Simulation summary

Compound  Symmetry  System  Functional  Calculated largest Eg near the Fermi energy [eV]  Calculated occupied-unoccupied gap [eV]
HfSn₄S₉Se  -  2D sheet  N12-SX  1.488  1.488
Ga₃PAsSb  P4̄m2, #115  -  HSE06  1.028  1.028